Simulation summary

Calculations on Y3RuO7 (space group C2221) with PBEsol+DMFT at 600 K, paramagnetic yield a largest DMFT instantaneous local moment m_inst along the spin quantisation axis of 2.70 μ_B, a largest dynamically screened local magnetic moment along a single axis in the paramagnetic phase (DMFT) of 2.40 μ_B and a DMFT band gap in the paramagnetic phase of 0.5 eV.

With r2SCAN meta-GGA, we obtain for LiHfPtAl (space group F-43m) an E_form of -1.0 eV atom⁻¹.

Calculations on Co2TiIn (space group Fm-3m) with GGA-PBEsol yield a volume of 13 Å³/atom.

With r2SCAN meta-GGA, we obtain for SrZnSn (space group P63/mmc) a density of 5.33 g/cc, a cohesive energy of 2.80 eV atom⁻¹ and a density of states at the Fermi level of 0.127 per eV per atom.

Calculations on MgScZrN3 (space group C2/m) with HSE06 hybrid DFT yield a theoretical bandgap energy of 1.6 eV.

Calculations on K2CoO3 (space group Cmcm) with r2SCAN meta-GGA yield an E_form of -1.5 eV atom⁻¹.

Calculations on cuprous ferrite (CuFeO2) (space group R-3m) with r2SCAN+U yield an E_form of -1.3 eV atom⁻¹. Measurements on CuFeO2 (hexagonal) find a formation enthalpy of -513 kJ/mol (298 K).

Calculations on Sc2ZrRu (space group Cmcm) with r2SCAN meta-GGA yield a volume of 21 Å³/atom.

Calculations on SrGa2Sn3 (space group C2/m) with r2SCAN meta-GGA yield a volume of 29 Å³/atom.

Calculations on La4NiZr2N7 (space group Immm) with r2SCAN meta-GGA yield a maximum local moment m_max of 0.69 μ_B, a magnetization of 0.05 T, a modulus of the electron spin polarization P(EF) of 100 % and an energy by which FM order is favored over the best competing order of 4 meV per magnetic atom.

With r2SCAN meta-GGA, we obtain for Cu2Be2O5 (space group Pm) a density of 3.95 g/cc, a formation energy with respect to competing phases of 174 meV per atom, a cohesive energy of 4.79 eV atom⁻¹ and a density of states at the Fermi level of 0.26 per eV per atom.

With r2SCAN meta-GGA, we obtain for Ba3In4O9 (space group R32) a volume of 15 Å³/atom.

Calculations on CuZr2MoN4 (space group P-6m2) with r2SCAN meta-GGA (remark: the magnetic order is undecided) yield a maximum local moment m_max of 0.52 μ_B, a magnetization of 0.10 T, a modulus of the electron spin polarization P(EF) of 56 % and an energy by which FM order is favored over the best competing order of 0.0 meV per magnetic atom.

With r2SCAN meta-GGA, we obtain for Cu5NbO4 (space group P1) an E_form of -1.2 eV atom⁻¹.

With r2SCAN meta-GGA, we obtain for CaLaMgTaO6 (space group R3) a K0 of 141 GPa.

With r2SCAN meta-GGA, we obtain for rock-salt yttrium nitride(100) surface (space group Fm-3m) an ionization potential (IP) of 3.3 eV.

Calculations on B5AsN4 (space group P21) with r2SCAN+rVV10 yield a density of 3.17 g/cc, a formation energy with respect to competing phases of 64 meV per atom and a cohesive energy of 6.46 eV atom⁻¹.

With HSE06 hybrid DFT, we obtain for MnAl2VS5 (space group P2/m) a theoretical bandgap energy of 1.8 eV.

Calculations on NiAs-type AuSn with r2SCAN meta-GGA yield an upper band edge of the filled d manifold of -3.71 eV.

Calculations on Cu2AuGe (space group Cmmm) with r2SCAN meta-GGA yield a volume of 16 Å³/atom.

Calculations on Ca3ScMoO6 (space group R-3c) with r2SCAN meta-GGA yield a maximum local moment m_max of 1.42 μ_B, a magnetization of 0.00 T and an energy by which FM order is favored over the best competing order of -78 meV per magnetic atom.

Calculations on HgMnGeO4 (space group Pnma) with a learned potential, on a structure that the potential relaxed and DFT didn't yield a mean atomic volume of the structure optimised with a machine-learned potential and not with DFT of 12.38 Å³/atom, an E_f (MLIP energy and geometry, not DFT-relaxed) of -1.596 eV atom⁻¹ and a ML-potential decomposition energy (negative if stable, structure relaxed by the potential and not by DFT) of 49 meV per atom.

Calculations on Ra2Sr2Ag2PbBi2Te6 (space group R-3m) with r2SCAN+rVV10 yield an E_form of -1.1 eV atom⁻¹.

With r2SCAN meta-GGA, we obtain for Fe3Co2Si3 (space group I-42d) a maximum local moment m_max of 2.90 μ_B, a magnetization of 0.84 T, a modulus of the electron spin polarization P(EF) of 85 % and an energy by which FM order is favored over the best competing order of 71 meV per magnetic atom.